{"compound": "Al8Ga2P4Sb5As", "space_group": "C2", "system": "+2% (001) biaxial strain", "method": "M06", "calculated band gap [eV]": 1.8}
{"compound": "NiMnPd6S8", "space_group": "P2/m", "method": "PBEsol+DMFT", "calculated band gap [eV]": 0.0}
{"compound": "Ni2Sr2GeSi", "space_group": "P4mm", "method": "HSE06", "calculated band gap [eV]": 0.0}
{"compound": "Hf2Fe2In", "space_group": "P4/mbm", "method": "LDA", "calculated band gap [eV]": 0.0}
{"compound": "NdBr3", "space_group": "Cmcm", "method": "HSE06+D3(BJ)", "calculated band gap [eV]": 2.8}
{"compound": "Sn4C2TeSe", "space_group": "P-6m2", "system": "at 3 GPa", "method": "HSE06", "calculated band gap [eV]": 0.0}
{"compound": "C6H14F2N2O10Sn2", "space_group": "P-1", "system": "3 GPa", "method": "sX-LDA", "calculated band gap [eV]": 3.4}
{"compound": "Ga2SiGeO6", "space_group": "P31m", "system": "9 GPa", "method": "HSE06", "calculated band gap [eV]": 5.3}
{"compound": "C18H12Br4", "space_group": "P-1", "system": "+2.4% biaxial strain in the (001) plane, other dimensions held", "method": "HSE06+D3", "calculated band gap [eV]": 2.3}
{"compound": "Pb2SnHf3O9", "space_group": "Cmmm", "system": "on the lattice of Pb2SnTi3O9", "method": "evGW@r²SCAN", "calculated band gap [eV]": 2.7}
{"compound": "ZnAl5", "space_group": "Pmma", "method": "HSE12s", "calculated band gap [eV]": 0.0}
{"compound": "Y3CoTe", "space_group": "P21/m", "system": "+4.5% shear strain between [010] and [100]", "method": "PBEsol", "calculated band gap [eV]": 0.0}
{"compound": "CdAg2SiSe4", "space_group": "I-42m", "method": "HSE06", "calculated band gap [eV]": 1.4}
{"compound": "WNiSe4", "space_group": "P2/c", "system": "[100] axis strained uniaxially by -1.5%", "method": "HISS", "calculated band gap [eV]": 0.0}
{"compound": "Cs2SnF6", "space_group": "Fm-3m", "method": "TM", "calculated band gap [eV]": 6.0}
{"compound": "NaNCO", "space_group": "Cmcm", "method": "DD-r²SCANH+SOC", "calculated band gap [eV]": 8.7}
{"compound": "HP1-silicon disulfide", "method": "rev-vdW-DF2", "calculated band gap [eV]": 2.9}
{"compound": "Cu2CsP", "space_group": "I4_1/amd", "method": "r²SCAN", "calculated band gap [eV]": 1.1}
{"compound": "C10H4N2S2", "space_group": "P2_1/c", "system": "+3% (010) biaxial strain", "method": "DD-r²SCANH", "calculated band gap [eV]": 3.9}
{"compound": "YN2", "space_group": "Fm-3m", "method": "PBEsol+SOC", "calculated band gap [eV]": 0.0}
{"compound": "Sc2SbTe", "space_group": "Pmmn", "system": "fixed Sc2SbSe cell", "method": "HSEsol", "calculated band gap [eV]": 0.0}
{"compound": "Al2AuNi3", "space_group": "P6/mmm", "method": "PBEsol", "calculated band gap [eV]": 0.0}
{"compound": "Sr2SI2", "space_group": "P-3m1", "method": "DD-r²SCANH", "calculated band gap [eV]": 4.8}
{"compound": "CuTi", "space_group": "Pm-3m", "system": "on the lattice of CuHf", "method": "WC", "calculated band gap [eV]": 0.0}
{"compound": "AlCoIrMn", "space_group": "P4/nmm", "system": "[001] axis strained uniaxially by +0.8%", "method": "HSE06", "calculated band gap [eV]": 0.0}
{"compound": "PbCdSn2Se4", "space_group": "Imma", "method": "r²SCAN", "calculated band gap [eV]": 0.0}
{"compound": "SbAsTe3", "space_group": "P2_1/m", "method": "HSE06", "calculated band gap [eV]": 0.6}
{"compound": "W2AgTe4", "space_group": "P3m1", "system": "on the lattice of Nb2AgTe4", "method": "r²SCAN+rVV10", "calculated band gap [eV]": 0.0}
{"compound": "GaCoU", "space_group": "P-62m", "system": "+1.6% (0001) biaxial strain", "expt.": "unstrained GaCoU (ZrNiAl type, P-62m): band gap = 0 eV (a metal, no gap)", "method": "PBEsol", "calculated band gap [eV]": 0.0}
{"compound": "BiInAgNi3", "space_group": "P-6m2", "method": "OFR2", "calculated band gap [eV]": 0.0}
{"compound": "C12H12S4", "space_group": "P2_1/c", "system": "1 GPa", "method": "HSE06+D3(BJ)", "calculated band gap [eV]": 2.3}
{"compound": "Al3Ni5", "space_group": "P3m1", "system": "spin polarisation off", "method": "LDA", "calculated band gap [eV]": 0.0}